DFT results

baddeleyite (ZrO2), F at the O position, charge +1, at a 3-fold site of O, C1 symmetry, atom: the defect's F, with 3 Zr and 2 O as neighbours by PBEsol at r2SCAN's lattice => single-atom (Einstein) wavenumber (stiffest axis, with all other atoms held) 437 cm-1
layer of atomic F on the Al-terminated θ-CuAl2(001) surface, F areal density 5.5 atoms nm⁻² by BEEF-vdW on rescaled rev-vdW-DF2 geometries (remark: the same calculation in rev-vdW-DF2 missed its lab check on pure metals) => mean adsorption energy per F atom (F taken from gaseous HF minus ½ H2, negative if exothermic) -1.80 eV
excess oxygen atom in a-Ta36Si14N50, averaged over cells, excluding ZPE by PBEsol on rescaled r2SCAN geometries (remark: not checked against measurements; the glass itself settled at a site, which makes this unsure; a cell of the glass isn't fully settled; a learned potential made the glass) => solution energy at the most stable site (per atom, from triplet O2 gas) -4.10 eV
polar orthorhombic (Pca21) ZrO2 with Y on 12.5% of the cation sites, Ti on 6.25% of the cation sites and compensating vacancies on 3.12% of the O sites, stress-free, one quasi-random Zr26Y4Ti2O62 cell, single domain, axis 1 the long one and 3 along the polarization as counted from fluorite by r2SCAN meta-GGA (remark: not checked against measurements; the polar phase is strongly distorted) => elastic constant C11 333 GPa, elastic constant C22 379 GPa, elastic constant C33 378 GPa, elastic constant C23 125 GPa, elastic constant C13 102 GPa, elastic constant C12 132 GPa